Calculated properties

When the gas-phase reaction Zn(acac)2 + HF → ZnF(acac) + Hacac (acac: acetylacetonato) is calculated with PBE0-D3(BJ), the imaginary frequency of the transition state (absolute value) is 109 cm⁻¹, the F-H distance of the breaking bond at the TS is 1.015 angstrom, the Zn-O distance of the breaking bond at the TS is 2.551 angstrom, the dTS(O-H), forming bond is 1.359 angstrom and the dTS(Zn-F), forming bond is 2.094 angstrom.
When the gas-phase reaction Ti(NMe2)4 + HF → TiF(NMe2)3 + HNMe2 is calculated with PBE0-D3(BJ), the imaginary frequency of the transition state (absolute value) is 261 cm⁻¹, the F-H distance of the breaking bond at the TS is 1.121 angstrom, the Ti-N distance of the breaking bond at the TS is 2.076 angstrom, the dTS(N-H), forming bond is 1.291 angstrom and the dTS(Ti-F), forming bond is 2.772 angstrom.
We ran PBE0-D3(BJ) on the gas-phase reaction SiHMe(OEt)2 → Si(OEt)2 + CH4 and found that its imaginary frequency of the transition state (absolute value) is 1379 cm⁻¹, its Si-H distance of the breaking bond at the TS is 1.495 angstrom, its Si-C distance of the breaking bond at the TS is 2.176 angstrom and its dTS(C-H), forming bond is 1.583 angstrom.
When the gas-phase reaction Zn(OiPr)2 + H2S → Zn(OiPr)(SH) + iPrOH is calculated with PBE0-D3(BJ), the imaginary frequency of the transition state (absolute value) is 491 cm⁻¹, the S-H distance of the breaking bond at the TS is 1.492 angstrom, the Zn-O distance of the breaking bond at the TS is 1.872 angstrom, the dTS(O-H), forming bond is 1.421 angstrom and the dTS(Zn-S), forming bond is 2.488 angstrom.
We ran PBE0-D3(BJ) on the gas-phase reaction V(tBu)4 → VH(tBu)3 + Me2C=CH2 and found that its imaginary frequency of the transition state (absolute value) is 73 cm⁻¹, its C-H distance of the breaking bond at the TS is 2.150 angstrom, its V-C distance of the breaking bond at the TS is 3.197 angstrom and its dTS(V-H), forming bond is 1.624 angstrom.
We ran PBE0-D3(BJ) on the gas-phase reaction TiCl3(OtBu) → TiCl3(OH) + Me2C=CH2 and found that its imaginary frequency of the transition state (absolute value) is 286 cm⁻¹, its C-H distance of the breaking bond at the TS is 1.142 angstrom, its O-C distance of the breaking bond at the TS is 2.699 angstrom and its dTS(O-H), forming bond is 1.797 angstrom.
When the gas-phase reaction Ni(dmamp)2 + HF → NiF(dmamp) + Hdmamp (dmamp: 1-dimethylamino-2-methyl-2-propoxo) is calculated with PBE0-D3(BJ) (remark: a ground state's spin is unsure), the imaginary frequency of the transition state (absolute value) is 93 cm⁻¹, the F-H distance of the breaking bond at the TS is 1.445 angstrom, the Ni-O distance of the breaking bond at the TS is 2.163 angstrom, the dTS(O-H), forming bond is 1.023 angstrom and the dTS(Ni-F), forming bond is 2.093 angstrom.
We ran PBE0-D3(BJ) on the gas-phase reaction Te(OiPr)2 → Te(OH)(OiPr) + propene and found that its imaginary frequency of the transition state (absolute value) is 1485 cm⁻¹, its C-H distance of the breaking bond at the TS is 1.308 angstrom, its O-C distance of the breaking bond at the TS is 2.098 angstrom and its dTS(O-H), forming bond is 1.329 angstrom.
We ran PBE0-D3(BJ) on the gas-phase reaction Ru(EtCp)Me(CO)2 + NH3 → RuMe(NH2)(CO)2 + EtCpH and found that its imaginary frequency of the transition state (absolute value) is 298 cm⁻¹, its N-H distance of the breaking bond at the TS is 1.677 angstrom, its Ru-C distance of the breaking bond at the TS is 3.147 angstrom, its dTS(C-H), forming bond is 1.171 angstrom and its dTS(Ru-N), forming bond is 2.081 angstrom.
When the gas-phase reaction ZnHCl → Zn + HCl is calculated with PBE0-D3(BJ), the imaginary frequency of the transition state (absolute value) is 1021 cm⁻¹, the Zn-H distance of the breaking bond at the TS is 1.583 angstrom, the Zn-Cl distance of the breaking bond at the TS is 2.410 angstrom and the dTS(Cl-H), forming bond is 1.947 angstrom.
We ran PBE0-D3(BJ) on the gas-phase reaction Al(N(CH3)2)2(hfac) → AlH(N(CH3)2)(hfac) + CH3NCH2 (hfac: hexafluoroacetylacetonate) and found that its imaginary frequency of the transition state (magnitude) is 436 cm⁻¹, its length of the breaking C-H bond in the transition state is 1.739 angstrom, its length of the breaking Al-N bond in the transition state is 2.052 angstrom and its dTS(Al-H), forming bond is 1.712 angstrom.
When the gas-phase reaction Hf(MeCp)2Me(OMe) + HF → Hf(MeCp)2MeF + MeOH is calculated with PBE0-D3(BJ), the imaginary frequency of the transition state (absolute value) is 208 cm⁻¹, the F-H distance of the breaking bond at the TS is 1.083 angstrom, the Hf-O distance of the breaking bond at the TS is 2.103 angstrom, the dTS(O-H), forming bond is 1.245 angstrom and the dTS(Hf-F), forming bond is 2.560 angstrom.